With ωB97M-V/SMD//B3LYP-D4, we obtain for the second transition state in the aqueous cleavage of the Si-O bond of Si(OCH3)2(CH2OC(O)(C(CH3)(=CH2)))-OCH3 by acid hydrolysis with H3O⁺ (3 further explicit waters, etchant at 1 mol/L, associative path; at this point: Si-O breaks and H transfer) a Si(central)–O(leaving) Wiberg index of 0.19, a q_IAO(central Si) of 1.77 e and an intrinsic atomic orbital (IAO) charge of the departing oxygen of -0.57 e.
Calculations on the fourth transition state in the aqueous cleavage of the Si-O bond of Si(OSiH3)F2-OSiH3 (a cluster model of SiO2) by acid hydrolysis with H3O⁺ (3 further explicit waters, etchant at 1 mol/L, associative path; at this point: Si-O breaks) with ωB97M-V/SMD//B3LYP-D4 yield a Si(central)–O(leaving) Wiberg index of 0.21, a q_IAO(central Si) of 2.02 e and an intrinsic atomic orbital (IAO) charge of the departing oxygen of -0.86 e.
Calculations on the third intermediate in the aqueous cleavage of the Si-O bond of Si(OH)2F-OSiH3 (a cluster model of SiO2) by water (helped by acetic acid) (3 further explicit waters, etchant at 1 mol/L, associative path; at this point: adduct) with ωB97M-V/SMD//B3LYP-D4 yield a Si(central)–O(leaving) Wiberg index of 0.39, a q_IAO(central Si) of 1.92 e and an intrinsic atomic orbital (IAO) charge of the departing oxygen of -0.87 e.
With ωB97M-V/SMD//B3LYP-D4, we obtain for the second transition state in the aqueous cleavage of the Si-O bond of Si(OH)3-OSiH3 (a cluster model of SiO2) by two HF (3 further explicit waters, etchant at 1 mol/L, its parts already together, associative path; at this point: 3 H transfers) a Si(central)–O(leaving) Wiberg index of 0.42, a q_IAO(central Si) of 1.92 e and an intrinsic atomic orbital (IAO) charge of the departing oxygen of -0.91 e.
Calculations on the second transition state in the aqueous cleavage of the Si-O bond of Si(OH)2-O in the ring Si(OH)2O(SiH2O)2 (a cluster model of strained SiO2) by water (3 further explicit waters, in pure water, associative path; at this point: 2 H transfers) with ωB97M-V/SMD//B3LYP-D4 yield a Si(central)–O(leaving) Wiberg index of 0.65, a q_IAO(central Si) of 1.86 e and an intrinsic atomic orbital (IAO) charge of the departing oxygen of -1.02 e.
Calculations on the first transition state in the aqueous cleavage of the Si-O bond of Si(OH)-O at a bridgehead of the cage Si(OSiH2O)3SiH (a cluster model of SiO2) by H3PO4 (3 further explicit waters, etchant at 1 mol/L, associative path; at this point: Si-O forms) with ωB97M-V/SMD//B3LYP-D4 yield a Si(central)–O(leaving) Wiberg index of 0.63, a q_IAO(central Si) of 1.89 e, an intrinsic atomic orbital (IAO) charge of the departing oxygen of -1.02 e and a Wiberg index for the partially formed Si-O bond of 0.22.
With ωB97M-V/SMD//B3LYP-D4, we obtain for the first transition state in the aqueous cleavage of the Si-O bond of Si(CH=CH2)(OH)2-OSiH3 (a cluster model of a low-k film or a silane's monolayer) by HF (3 further explicit waters, etchant at 1 mol/L, associative path; at this point: Si-F forms and 2 H transfers) a Si(central)–O(leaving) Wiberg index of 0.59, a q_IAO(central Si) of 1.79 e, an intrinsic atomic orbital (IAO) charge of the departing oxygen of -1.04 e and a Wiberg index for the partially formed Si-F bond of 0.32.
With ωB97M-V/SMD//B3LYP-D4, we obtain for the fourth intermediate in the aqueous cleavage of the Si-O bond of Si(NH2)3-OSiH3 (a cluster model of silicon oxynitride) by water (helped by H3PO4) (3 further explicit waters, etchant at 1 mol/L, associative path; at this point: adduct) a Si(central)–O(leaving) Wiberg index of 0.72, a q_IAO(central Si) of 1.84 e and an intrinsic atomic orbital (IAO) charge of the departing oxygen of -1.01 e.
Calculations on the second intermediate in the aqueous cleavage of the Si-O bond of SiF3-OSi(NH2)3 (a cluster model of silicon oxynitride) by HF (3 further explicit waters, etchant at 1 mol/L, associative path; at this point: adduct) with ωB97M-V/SMD//B3LYP-D4 yield a Si(central)–O(leaving) Wiberg index of 0.65, a q_IAO(central Si) of 2.01 e and an intrinsic atomic orbital (IAO) charge of the departing oxygen of -1.01 e.
Calculations on the first transition state in the aqueous cleavage of the Si-O bond of Si(CH(CH3)2)(OH)2-OSiH3 (a cluster model of a low-k film or a silane's monolayer) by OH⁻ (3 further explicit waters, etchant at 1 mol/L, associative path; at this point: Si-O forms) with ωB97M-V/SMD//B3LYP-D4 yield a Si(central)–O(leaving) Wiberg index of 0.63, a q_IAO(central Si) of 1.77 e, an intrinsic atomic orbital (IAO) charge of the departing oxygen of -1.03 e and a Wiberg index for the partially formed Si-O bond of 0.22.
With ωB97M-V/SMD//B3LYP-D4, we obtain for the second transition state in the aqueous cleavage of the Si-O bond of Si(OSiH3)2(OH)-OSiH3 (a cluster model of SiO2) by OH⁻ with N(CH3)4⁺ (3 further explicit waters, etchant at 1 mol/L, its parts already together, associative path; at this point: Si-O breaks) a Si(central)–O(leaving) Wiberg index of 0.22, a q_IAO(central Si) of 1.88 e and an intrinsic atomic orbital (IAO) charge of the departing oxygen of -1.03 e.
Calculations on the second intermediate in the aqueous cleavage of the Si-O bond of SiF2-O in the ring SiF2O(SiH2O)3 (a cluster model of SiO2) by water (3 further explicit waters, in pure water, associative path; at this point: adduct) with ωB97M-V/SMD//B3LYP-D4 yield a Si(central)–O(leaving) Wiberg index of 0.68, a q_IAO(central Si) of 1.95 e and an intrinsic atomic orbital (IAO) charge of the departing oxygen of -1.02 e.
With ωB97M-V/SMD//B3LYP-D4, we obtain for the third transition state in the aqueous cleavage of the Si-O bond of Si(OSiH3)(OH)2-OSiH3 (a cluster model of SiO2) by HF with H3O⁺ (3 further explicit waters, etchant at 1 mol/L, its parts already together, associative path; at this point: H transfer) a Si(central)–O(leaving) Wiberg index of 0.46, a q_IAO(central Si) of 1.92 e and an intrinsic atomic orbital (IAO) charge of the departing oxygen of -0.93 e.
With ωB97M-V/SMD//B3LYP-D4, we obtain for the third transition state in the aqueous cleavage of the Si-O bond of Si(OH)3-OHf(OH)3 (a cluster model of a silicate of Hf) by OH⁻ (3 further explicit waters, etchant at 1 mol/L, associative path; at this point: Si-O breaks) a Si(central)–O(leaving) Wiberg index of 0.23, a q_IAO(central Si) of 1.89 e and an intrinsic atomic orbital (IAO) charge of the departing oxygen of -0.86 e.
Calculations on the fifth intermediate in the aqueous cleavage of the Si-O bond of SiF3-OSiH3 (a cluster model of SiO2) by water (helped by F⁻) (3 further explicit waters, etchant at 1 mol/L, associative path; at this point: adduct) with ωB97M-V/SMD//B3LYP-D4 yield a Si(central)–O(leaving) Wiberg index of 0.39, a q_IAO(central Si) of 2.02 e and an intrinsic atomic orbital (IAO) charge of the departing oxygen of -0.86 e.
With ωB97M-V/SMD//B3LYP-D4, we obtain for the fourth transition state in the aqueous cleavage of the Si-O bond of SiF3-OB(OH)2 (a cluster model of borosilicate glass) by HF2⁻ (3 further explicit waters, etchant at 1 mol/L, associative path; at this point: Si-O breaks and H transfer) a Si(central)–O(leaving) Wiberg index of 0.06, a q_IAO(central Si) of 2.04 e and an intrinsic atomic orbital (IAO) charge of the departing oxygen of -0.76 e.
With ωB97M-V/SMD//B3LYP-D4, we obtain for the SiO2 model cluster Si(OSiH3)3-OH at the second intermediate of its silicon–oxygen bond cleavage by NH3 in aqueous medium (3 further explicit waters, etchant at 1 mol/L, associative path; at this point: adduct) a Si(central)–O(leaving) Wiberg index of 0.58, a q_IAO(central Si) of 1.80 e, an intrinsic atomic orbital (IAO) charge of the departing oxygen of -0.87 e and a Wiberg bond order (WBO) of the new silicon–nitrogen bond of 0.43.
With ωB97M-V/SMD//B3LYP-D4, we obtain for the second transition state in the aqueous cleavage of the Si-O bond of Si(OH)3-OGa(OH)2(H2O) (a cluster model of a silicate of Ga) by F⁻ (3 further explicit waters, etchant at 1 mol/L, associative path; at this point: Si-O breaks) a Si(central)–O(leaving) Wiberg index of 0.22, a q_IAO(central Si) of 1.94 e and an intrinsic atomic orbital (IAO) charge of the departing oxygen of -0.87 e.
With ωB97M-V/SMD//B3LYP-D4, we obtain for the second transition state in the aqueous cleavage of the Si-O bond of Si(OH)2F-OSiH3 (a cluster model of SiO2) by NH2OH (by its O) (3 further explicit waters, etchant at 1 mol/L, associative path; at this point: H transfer) a Si(central)–O(leaving) Wiberg index of 0.44, a q_IAO(central Si) of 1.90 e and an intrinsic atomic orbital (IAO) charge of the departing oxygen of -0.91 e.
Calculations on the first transition state in the aqueous cleavage of the Si-O bond of Si(OSiH3)F2-OSiH3 (a cluster model of SiO2) by OH⁻ with N(CH3)4⁺ (3 further explicit waters, etchant at 1 mol/L, its parts already together, associative path; at this point: Si-O forms and H transfer) with ωB97M-V/SMD//B3LYP-D4 yield a Si(central)–O(leaving) Wiberg index of 0.75, a q_IAO(central Si) of 2.00 e, an intrinsic atomic orbital (IAO) charge of the departing oxygen of -1.01 e and a Wiberg index for the partially formed Si-O bond of 0.20.
With ωB97M-V/SMD//B3LYP-D4, we obtain for the intermediate in the aqueous cleavage of the Si-O bond of SiH3-OH by H3PO4 (3 further explicit waters, etchant at 1 mol/L, associative path; at this point: adduct) a Si(central)–O(leaving) Wiberg index of 0.22, a q_IAO(central Si) of 0.98 e and an intrinsic atomic orbital (IAO) charge of the departing oxygen of -0.74 e.
With ωB97M-V/SMD//B3LYP-D4, we obtain for the fourth transition state in the aqueous cleavage of the Si-O bond of Si(OSiH3)2F-OSiH3 (a cluster model of SiO2) by NH3 (3 further explicit waters, etchant at 1 mol/L, associative path; at this point: Si-O breaks) (remark: the vibrations don't confirm a saddle) a Si(central)–O(leaving) Wiberg index of 0.07, a q_IAO(central Si) of 1.89 e and an intrinsic atomic orbital (IAO) charge of the departing oxygen of -0.90 e.
Calculations on intermediate 1 in the scission of the Si-O bond of SiO2 (cluster model Si(OH)F2-OSiH3) by the HF2⁻ anion in an aqueous medium (3 further explicit waters, etchant at 1 mol/L, associative path; at this point: adduct) with ωB97M-V/SMD//B3LYP-D4 yield a Si(central)–O(leaving) Wiberg index of 0.65, a q_IAO(central Si) of 1.99 e and an intrinsic atomic orbital (IAO) charge of the departing oxygen of -1.01 e.
Calculations on the intermediate in the aqueous cleavage of the Si-O bond of Si(OH)3-OSi(OH)3 (a cluster model of SiO2) by water (4 further explicit waters, in pure water, associative path; at this point: adduct) with ωB97M-V/SMD//B3LYP-D4 yield a Si(central)–O(leaving) Wiberg index of 0.48, a q_IAO(central Si) of 1.87 e and an intrinsic atomic orbital (IAO) charge of the departing oxygen of -1.02 e.